DFT results

TiSi (Pnma), Mn migration by the vacancy mechanism, on Ti's site, paired with a vacancy of Ti, axes b < c < a | DFT-r2SCAN (remark: not checked against measurements) | solute–vacancy binding energy (positive = attractive): 0.21 eV
RuSi (Pm-3m), silver diffusing by the vacancy mechanism, occupying the Ru lattice site, associated with a missing Ru atom | DFT-r2SCAN (remark: not checked against measurements; may not be converged with the cell's size) | solute–vacancy binding energy (positive = attractive): 0.36 eV